Simulation summary

r²SCAN gives Zn₃HgPb₂O₆ (P3m1) a ρ_calc of 8.179 g/cm³, a mean NN distance of 2.092 Å, a lattice constant a of 3.400 Å, a cell length c of 18.39 Å and an average distance from the Pb site to its 4 nearest neighbors of 2.380 Å.